Pb₂Sn₂I₇Br, two-dimensional structure, biaxial in-plane strain ε = +1% / DFT-PBEsol (remark: doubtful) / electron affinity (EA) 4.00 eV
GeBiSbTe₄, two-dimensional structure / DFT-r2SCAN (remark: doubtful) / electron affinity (EA) 4.77 eV
BiSbTe₃, two-dimensional structure, biaxial in-plane strain ε = +0.8% / PBEsol+D3(BJ) / electron affinity (EA) 4.25 eV
Al₂TeSe, two-dimensional structure / r2SCAN+D3(BJ) (remark: doubtful) / electron affinity (EA) 3.63 eV
GeSb₂Se₂Te₂, two-dimensional structure, biaxial in-plane strain ε = +0.75% / HSE06@PBE (remark: doubtful: the step to a band edge, which was taken from another method's bands, may not hold here) / electron affinity (EA) 5.13 eV
BiSbS₃, two-dimensional structure, biaxial in-plane strain ε = +6% / PBEsol+D3(BJ) (remark: doubtful) / electron affinity (EA) 5.93 eV
MoSe₂, two-dimensional structure, uniaxially strained in-plane by +0.5%, normal to a shortest lattice vector / DFT-PBEsol / electron affinity (EA) 3.82 eV
Pb₂SeTe, two-dimensional structure / MS2 / electron affinity (EA) 3.50 eV
PbBi₂Te₄, two-dimensional structure / MS2 / electron affinity (EA) 4.38 eV
W2MoS4Se2, sheet, +3% biaxial strain in its plane / HSE03 (remark: doubtful) / electron affinity (EA) 4.46 eV
ScSbSeTe₂, two-dimensional structure, biaxial in-plane strain ε = +2.4% / revTPSS (remark: doubtful) / electron affinity (EA) 5.17 eV
GeBi₂STe₃, two-dimensional structure, uniaxially strained in-plane by +4.5%, normal to a shortest lattice vector, remaining dimensions unchanged / LAK (remark: doubtful) / electron affinity (EA) 5.07 eV
WS2, sheet / DFT-PBE / electron affinity (EA) 3.90 eV
SnS2, sheet, +1.5% biaxial strain in its plane / DFT-PBEsol / electron affinity (EA) 5.32 eV
Zr2Se3S3, sheet, -1% biaxial strain in its plane / DFT-PBE (remark: doubtful) / electron affinity (EA) 4.80 eV
PtS₂, two-dimensional structure / DFT-PBE / electron affinity (EA) 4.57 eV
WMoS₄, two-dimensional structure, biaxial in-plane strain ε = +0.5% / HSE06@PBE / electron affinity (EA) 3.81 eV
ZrTiSn₂Se₈, two-dimensional structure, lattice fixed to that of ZrTiSn₂S₈ / DFT (LDA) / electron affinity (EA) 5.24 eV
GeSe, two-dimensional structure / DFT-HSE06 / electron affinity (EA) 3.19 eV
SnBiInTe4, sheet, +0.75% biaxial strain in its plane / DFT-PBE (remark: doubtful) / electron affinity (EA) 4.55 eV
Ge2SSe, sheet / rev-vdW-DF2 / electron affinity (EA) 3.49 eV
Sc₂BiSbSe₄Te₂, two-dimensional structure / DFT-HSE06 (remark: doubtful) / electron affinity (EA) 3.02 eV
HfO2, sheet / DFT-PBEsol / electron affinity (EA) 3.38 eV
W2SeTe3, sheet, +3% uniaxial strain in its plane, at right angles to a shortest lattice vector / DFT-r2SCAN (remark: doubtful) / electron affinity (EA) 3.76 eV
In₂SeS, two-dimensional structure / PBEsol+D3(BJ) (remark: doubtful) / electron affinity (EA) 4.82 eV
Sc₂SSe₂, two-dimensional structure / HSEsol / electron affinity (EA) 4.84 eV
HfZrS₄, two-dimensional structure, uniaxially strained by +2.4% along a shortest lattice vector / HSE06@PBE / electron affinity (EA) 4.81 eV
MoS3, sheet / DFT-PBE / electron affinity (EA) 5.09 eV
PbO, two-dimensional structure / rSCAN / electron affinity (EA) 1.85 eV
CaI₂, two-dimensional structure / DFT-PBEsol / electron affinity (EA) 2.93 eV
WMoO₆, two-dimensional structure, uniaxially strained by +0.5% along a shortest lattice vector / DFT-PBE (remark: doubtful) / electron affinity (EA) 6.87 eV
TiSnS₄, two-dimensional structure, lattice fixed to that of TiSnSe₄ / DFT-PBEsol / electron affinity (EA) 6.37 eV